The vacancy–vacancy complex (V_C–V_Si) in 4H-SiC (4H polytype, charge -3, spin 1/2, on the hexagonal site of C and the quasi-cubic site of Si, about Cs symmetry, nucleus: Si with 4 C at 1.87 to 1.90 Å, 6.2 Å from the atom with the most spin, mean of 2 alike) was studied in PBEsol on HSE06 geometries, where its N↑ − N↓ in the atom's Voronoi cell equals 0.011 electrons. The O vacancy in α-quartz SiO2 (space group #154) (charge -1, spin 1/2, about C1 symmetry, nucleus: Si with 3 O at 1.66 to 1.70 Å and 1 Si at 2.43 Å, 2.43 Å from the atom with the most spin) was studied in PBEsol on HSE06 geometries (remark: a lower, rearranged state exists), where its N↑ − N↓ in the atom's Voronoi cell equals 0.280 electrons. The Ge–Zn complex (Ge_Si–Zn_Si) in Si-I (charge -1, spin 1/2, about Cs symmetry, nucleus: Si with 4 Si at 2.35 to 2.36 Å, 5.95 Å from the atom with the most spin, mean of 2 alike) was studied in r2SCAN on HSE06 geometries (remark: sensitive to the k-mesh), where its N↑ − N↓ in the atom's Voronoi cell equals 0.029 electrons. The C–Si complex (C_O–Si_Hf) in monoclinic HfO2 (space group #14) (charge +1, spin 1/2, on the O site with 4 Hf at a mean 2.20 Å, about C1 symmetry, nucleus: C with 1 O at 1.44 Å, 1 Si at 1.85 Å and 2 Hf at 2.37 to 2.75 Å, part of the defect and with the most spin) was studied in r2SCAN on HSE06 geometries (remark: this charge is never the stable one), where its N↑ − N↓ in the atom's Voronoi cell equals 0.731 electrons. The vacancy–vacancy complex (V_Ge–V_Si) in zinc-blende SiGe (an ordered alloy, charge -2, spin 1, about Cs symmetry, nucleus: Si with 4 Ge at 2.40 to 2.42 Å, 2.42 Å from the atom with the most spin, mean of 2 alike) was studied in PBEsol on HSE06 geometries (remark: not a gapped ground state in this method), where its N↑ − N↓ in the atom's Voronoi cell equals 0.040 electrons. A Fe interstitial in beta-Si3N4 (charge -2, spin 1, about Cs symmetry, nucleus: Si with 4 N at 1.79 to 1.89 Å and 1 Fe at 2.29 Å, 2.29 Å from the atom with the most spin, mean of 2 alike) was studied in hybrid DFT (HSE06), where its N↑ − N↓ in the atom's Voronoi cell equals -0.111 electrons, its PAW-sphere s spin population of the atom equals -0.015 electrons, its p-orbital spin population in the atom's PAW sphere equals -0.031 electrons and its Nd↑ − Nd↓ in the atom's PAW sphere equals -0.015 electrons. The Y vacancy in C-type Y2O3 (charge +2, spin 3/2, on the Y site with 6 O at a mean 2.28 Å, about C2 symmetry, nucleus: Y with 6 O at 2.22 to 2.32 Å, 2.29 Å from the atom with the most spin, mean of 2 alike) was studied in hybrid DFT (HSE06) (remark: the state is in doubt; the ground state is unsure), where its N↑ − N↓ in the atom's Voronoi cell equals -0.008 electrons, its PAW-sphere s spin population of the atom equals -0.001 electrons, its p-orbital spin population in the atom's PAW sphere equals -0.005 electrons, its Nd↑ − Nd↓ in the atom's PAW sphere equals -0.010 electrons and its f-electron spin density integrated over the atomic PAW sphere equals 0.001 electrons. Within PBEsol on HSE06 geometries, the Ga vacancy in ZB GaAs (charge 0, spin 3/2, about C3v symmetry, nucleus: As with 4 Ga at 2.45 to 2.47 Å, 4.02 Å from the atom with the most spin, mean of 3 alike) (remark: not a gapped ground state in this method) is found to have a N↑ − N↓ in the atom's Voronoi cell of 0.043 electrons. F on the O site in zircon-type HfSiO4 (charge 0, spin 1/2, about Cs symmetry, nucleus: Si with 4 O at 1.64 to 1.66 Å and 1 Si at 2.66 Å, 2.66 Å from the atom with the most spin) was studied in DD-PBE0 on HSE06 geometries (remark: this charge is never the stable one), where its N↑ − N↓ in the atom's Voronoi cell equals 0.098 electrons.